PBE0-D3(BJ)//ωB97X-D3(BJ) gives the gas-phase dissociative ionization e⁻ + ZnMe(OMe) → Zn(OMe) + CH3⁺ + 2 e⁻ (remark: not checked against measurements) a 0 K thermochemical limit for the reaction of 13.11 eV.
ωB97M-V//r2SCAN+rVV10 gives the reaction [CHO2]* + Mo(CO)6 → [CHO2]Mo(CO)5* + CO at a full inhibitor layer of HCOOH (bound by HCOOH + OH* → CHO2* + H2O; 4.5 per nm²) on OH-terminated amorphous Al2O3 (7.2 OH nm⁻²) (1.11 nm² supercell) (remark: not checked against measurements; one patch of a glass that a learned potential made; the slab has a lower form) an apparent activation energy relative to the separated reactants of 0.72 eV, an energy barrier with respect to the adsorbed state of 1.37 eV, a reaction energy to the adsorbed products, relative to the separated reactants of 0.03 eV and a reaction energy from the separated reactants to the separated products of 0.13 eV.
HSE06 on r2SCAN geometries gives an O atom (bonded to 1 In and 2 Ga; 2.32 Å from the defect) at an O vacancy (charge +2; the missing O was bonded to 2 In, 1 Ga and 1 Zn; nearest metals In at 2.3 Å, Zn at 2.4 Å, In at 2.4 Å, Ga at 2.7 Å and Zn at 3.2 Å) in amorphous InGaZnO4 (cooled at 3 K/ps) (remark: such values missed their lab check; a learned potential made the glass) a ¹⁷O NMR quadrupolar coupling parameter C_Q of 5.78 MHz.
ωB97M-V//ωB97X-D3(BJ) predicts that loss of Cl⁺ from gas-phase GaCl(NH3)⁺ leaving neutral Ga(NH3) (remark: not checked against measurements) has a dissociation energy (T = 0 K) of 9.65 eV.
r2SCAN+rVV10 gives the reaction [C5HF6O2]* + RuO4 → [C5HF6O2]O2RuO2* at a full inhibitor layer of hexafluoroacetylacetone (enol) (bound by Hhfac → C5HO2F6* + ½ H2; 2.5 per nm²) on bare (0001) face of ruthenium (1.57 nm² supercell) (remark: not checked against measurements) an apparent activation energy relative to the separated reactants of 0.45 eV, an energy barrier with respect to the adsorbed state of 0.84 eV and a reaction energy to the adsorbed products, relative to the separated reactants of -0.59 eV.
rev-vdW-DF2//r2SCAN+rVV10 predicts that the reaction MoO2Cl* → MoO2* + Cl* (further dissociation; following MoO2Cl2 → MoO2Cl* + Cl*; the grafted Mo is bonded to three Ge of the surface) on bare Ge(100), with buckled dimers (p(2×2)) (1.28 nm² cell) (remark: not checked against measurements; a lower path may exist) has an activation energy barrier (Ea) of 1.23 eV and an Ea,rev of 0.48 eV.
ωB97M-V//r2SCAN+rVV10 predicts that the reaction [C5H7O2]* + TiCl4 → Cl* + [C5H7O2]TiCl3 at a full inhibitor layer of acetylacetone (enol) (bound by Hacac + NH2* → C5H7O2* + NH3; 3.4 per nm²) on amorphous Si3N4 with surface densities of 4.3 NH2 and 4.3 NH per nm² (1.16 nm² supercell) (remark: not checked against measurements; its edge-sharing tetrahedra may be unusually reactive; one patch of a glass that a learned potential made; the slab has a lower form) has a reaction energy to the adsorbed products, relative to the separated reactants of -1.19 eV and a reaction energy from the separated reactants to the separated products of -0.12 eV.
ωB97X-D3(BJ) gives gaseous SeO3⁺ (doublet, cation of: selenium trioxide) a mode 1 harmonic frequency (6 modes sorted low to high) of 232 cm^-1, a mode 2 harmonic frequency (6 modes sorted low to high) of 234 cm^-1, a mode 3 harmonic frequency (6 modes sorted low to high) of 304 cm^-1, a mode 4 harmonic frequency (6 modes sorted low to high) of 736 cm^-1, a mode 5 harmonic frequency (6 modes sorted low to high) of 1038 cm^-1 and a mode 6 harmonic frequency (6 modes sorted low to high) of 1157 cm^-1.
r2SCAN+rVV10 gives the reaction Ta-N + HF → Ta-F + H-N of one molecule with one Ta-N bond in amorphous Ta3N5 (at one 1.96 Å bond picked for a low transition state, with the attacked Ta bonded to 5 N, and the leaving N to 3 Ta at angles of 98° and 151° to the bond) (remark: this method missed its lab check on reaction energies; a learned potential made the glass; other bonds change too; the search is unsure in glasses with a metal; the molecule falls apart with no barrier; the attacked bond doesn't fully break) a Gibbs energy of reaction ΔrG (25 °C, all partial pressures 1 bar) of -0.39 eV, a Gibbs energy of reaction ΔrG (400 °C, all partial pressures 1 bar) of 0.18 eV and a Gibbs energy of reaction ΔrG (900 °C, all partial pressures 1 bar) of 0.92 eV.
rev-vdW-DF2 predicts that CH3N(CH3)CHC(CH2)O adsorbed on Ni-terminated δ-Ni2Si(100) (axes b < a < c) has a minimum bond length from adsorbed-species carbon to surface nickel of 2.07 angstrom, a minimum bond length from adsorbed-species oxygen to surface nickel of 1.95 angstrom, a minimum bond length from adsorbed-species nitrogen to surface nickel of 2.04 angstrom, a d_max(C-C) within the adsorbate of 1.46 angstrom, a C–O bond length in the adsorbate of 1.30 angstrom and a longest C–N bond in the adsorbed species of 1.48 angstrom.
LAK on r2SCAN geometries gives the 98 O atoms in amorphous InGaZnO_x (In/Ga/Zn molar ratio 3/1/1) (pristine, quenched model 4) (remark: such values missed their lab check; a learned potential made the glass) a mean abs(C_Q) of O-17 over all sites of 3.12 MHz, a mean absolute ¹⁷O quadrupolar coupling constant C_Q over the 42 sites coordinated by 3 metal atoms of 4.10 MHz and a mean absolute ¹⁷O quadrupolar coupling constant C_Q over the 56 sites coordinated by 4 metal atoms of 2.39 MHz.
PBEsol on HSE06 geometries predicts that interstitial Os in c-Si (charge +1, spin 1/2, about D2d symmetry, nucleus: Si with 4 Si at 2.33 to 2.39 Å and 1 Os at 2.46 Å, 2.46 Å from the atom with the most spin, mean of 4 alike) (remark: sensitive to the k-mesh) has a Voronoi atomic spin population ρ of 0.068 electrons.